Q: What does DFT-LDA give for InGa3S4 (P3m1) (remark: doubtful)?
A: The electron effective mass m* is 0.17 m_e.

Task: estimate the DFT (PBEsol) result for Sn2SiGeO8 (Pmmm) (uniaxially strained by +0.5% along [100]).
Answer: electron effective mass m* 0.22 m_e

Task: estimate the DFT (PBEsol) result for Al2O3 (R-3) (-4.5% biaxial strain in the (0001) plane, other dimensions held).
Answer: electron effective mass m* 0.42 m_e

Q: What does r2SCAN meta-GGA give for Ge2ZrHfO6 (Pmm2)?
A: The electron effective mass m* is 0.52 m_e.

Task: estimate the DFT (PBE) result for a sheet of PbSnO2 (+0.8% biaxial strain in its plane).
Answer: electron effective mass m* 0.52 m_e

Q: What does PBE+D3(BJ) give for AlBiO3 (R-3c)?
A: The electron effective mass m* is 0.47 m_e.

Task: estimate the r2SCAN+rVV10 result for Cd4HgS5 (Imm2) (+3% biaxial strain in the (001) plane).
Answer: electron effective mass m* 0.12 m_e

Q: What does optB88-vdW give for Mo4SeTe7 (P3m1)?
A: The electron effective mass m* is 0.85 m_e.

Task: estimate the TASK result for Al3GaN4 (Pm).
Answer: electron effective mass m* 0.30 m_e

Task: estimate the GFN1-xTB (tight binding) result for MoW3Se8 (Imm2) (-0.5% (001) biaxial strain) (remark: doubtful).
Answer: electron effective mass m* 0.67 m_e

Q: What does DFT (PBEsol) give for AlInS3 (R32)?
A: The electron effective mass m* is 0.14 m_e.

Task: estimate the DFT (PBE) result for MgBaTe4 (P21/c) (remark: doubtful).
Answer: electron effective mass m* 0.39 m_e

Q: What does DFT-LDA give for KLiTe (P4/nmm) (+3% biaxial strain in the (001) plane, other dimensions held)?
A: The electron effective mass m* is 0.23 m_e.

Task: estimate the r2SCAN+D4 result for SbAl5PAs5 (Cm).
Answer: electron effective mass m* 0.34 m_e

Task: estimate the BLYP+U result for TaLi2SbO6 (P4/m).
Answer: electron effective mass m* 0.34 m_e

Q: What does DFT (PBEsol) give for AlGaIn4P6 (Cm) (uniaxially strained by +3% along [100])?
A: The electron effective mass m* is 0.08 m_e.